| formula | space group | case | functional | remark | result |
|---|---|---|---|---|---|
| La<sub>16</sub>MnIr<sub>7</sub>O<sub>48</sub> | P-1, #2 | - | DFT-r2SCAN | - | formation energy -2.50 eV/atom |
| Sc<sub>2</sub>PN | P6<sub>3</sub>/mmc, #194 | - | DFT-r2SCAN | - | formation energy -1.71 eV/atom |
| RbHf<sub>3</sub>TiN<sub>5</sub> | P3m1, #156 | - | DFT-r2SCAN | - | volume 12.9 Å³/atom |
| Li<sub>2</sub>Ni<sub>31</sub>O<sub>32</sub> | R-3m, #166 | - | r2SCAN+U | - | bulk modulus 205 GPa |
| chalcopyrite MgSnAs<sub>2</sub> | I-42d, #122 | - | DFT-HSE06 | - | theoretical band gap 1.30 eV |
| Sr<sub>3</sub>Ca<sub>3</sub>RhPd<sub>2</sub> | P-62m, #189 | - | DFT-r2SCAN | - | density 4.47 g/cm³; energy above competing phases 11 meV/atom; cohesive energy 3.24 eV/atom; states at Fermi level 0.40 per eV per atom |
| Pb<sub>6</sub>BiCuTi<sub>16</sub>O<sub>40</sub> | P1, #1 | (210) surface | DFT-r2SCAN | may be polar | surface energy 0.54 J/m2 |
| Ti<sub>9</sub>O<sub>2</sub>N<sub>4</sub> | P-3c1, #165 | (01-13) surface | DFT-r2SCAN | - | surface energy 2.31 J/m2 |